Computed values

PBEsol predicts that an individual Ru ad-atom on Ru(0001) whose topmost layer has one in four atoms replaced by Mn (remark: the added element's arrangement is assumed) has a closest Ru separation at the diffusion saddle point (lowest-barrier hop) of 2.30 angstrom, a transition-state height above the clean surface's topmost atom, for the lowest-barrier hop of 1.71 angstrom, a Bader charge at the saddle point of the lowest-barrier hop of -0.15 e and an adatom local spin magnetic moment, magnitude, by Hirshfeld analysis at the saddle of the minimum-barrier hop of 0.22 μ_B.
r2SCAN+rVV10 predicts that a single Cu adatom on one layer of pseudomorphic Ru on Mo(110) (remark: the added element's arrangement is assumed) has a closest Ru separation at the diffusion saddle point (lowest-barrier hop) of 2.43 angstrom, a transition-state height above the clean surface's topmost atom, for the lowest-barrier hop of 1.90 angstrom, a Bader charge at the saddle point of the lowest-barrier hop of -0.01 e and an adatom local spin magnetic moment, magnitude, by Hirshfeld analysis at the saddle of the minimum-barrier hop of 0.00 μ_B.
PBEsol predicts that a single W adatom on Ru(1 ML, pseudomorphic)/Rh(111) (remark: the added element's arrangement is assumed) has a closest Ru separation at the diffusion saddle point (lowest-barrier hop) of 2.25 angstrom, a transition-state height above the clean surface's topmost atom, for the lowest-barrier hop of 1.68 angstrom, a Bader charge at the saddle point of the lowest-barrier hop of 0.50 e and an adatom local spin magnetic moment, magnitude, by Hirshfeld analysis at the saddle of the minimum-barrier hop of 0.00 μ_B.